Computed values

We ran DFT (PBE) on KTiMnH7 (space group C2/m) and found that its density is 2.71 g/cm³ and its cohesive energy is 2.77 eV/atom.
We ran vdW-DF-cx on PaNI (space group R-3m) and found that its density is 8.62 g/cm³ and its energy above competing phases is -145 meV/atom.
When Fe2RuRh (space group Fm-3m) is calculated with DFT (r2SCAN), the density is 9.76 g/cm³, the energy above competing phases is 55 meV/atom, the cohesive energy is 5.36 eV/atom and the states at Fermi level is 0.34 per eV per atom.
We ran r2SCAN+rVV10 on K3Pt4Ge2 (space group P-62m) and found that its density is 7.45 g/cm³, its energy above competing phases is 172 meV/atom, its cohesive energy is 4.15 eV/atom and its states at Fermi level is 0.43 per eV per atom.
We ran DFT (PBE) on TaCoB (space group P-62m) and found that its density is 12.62 g/cm³, its energy above competing phases is 12 meV/atom, its cohesive energy is 7.08 eV/atom and its states at Fermi level is 0.60 per eV per atom.
When KF3 (space group R-3m) is calculated with DFT (r2SCAN), the density is 1.87 g/cm³, the energy above competing phases is 50 meV/atom and the cohesive energy is 2.39 eV/atom.
When MgZnS2 (space group R-3m) is calculated with r2SCAN+rVV10, the density is 3.81 g/cm³, the energy above competing phases is 158 meV/atom and the cohesive energy is 3.58 eV/atom.
We ran DFT (PBE) on Y7FeGe (space group Immm) and found that its density is 4.94 g/cm³, its energy above competing phases is 80 meV/atom, its cohesive energy is 4.40 eV/atom and its states at Fermi level is 1.21 per eV per atom.